With r²SCAN, we obtain for the MnP-type NiSi (110) twin boundary with Mg in place of Ni (2.94 solute atoms/nm²) (remark: the solute changed the boundary's structure) a minimum Mg-Si distance of 2.50 Å, a minimum Mg-Ni distance of 2.54 Å, a magnesium solute charge by Bader partitioning of 1.61 e and a segregation-induced normal expansion of the grain boundary, relative to the undecorated boundary of 0.22 Å.